First-principles data

## clean β-Si3N4(0001) slab, N atom (bonded to 2 C and Si, and to Si of the surface) of intact adsorbed SiMe3(NMe2), surface concentration Γ = 0.67 nm⁻²
r2SCAN on r2SCAN+rVV10 geometries results
remark: the surface is metastable, as it has a lower form; at best metastable, as a reacted form is lower
atoms-in-molecules (AIM) charge on N in the ground state: -1.61 e
q_Bader(N) with the core hole (hole charge included): -1.38 e
adsorbate's uptake of Bader electrons in response to core ionisation (overstates the charge transfer): 0.17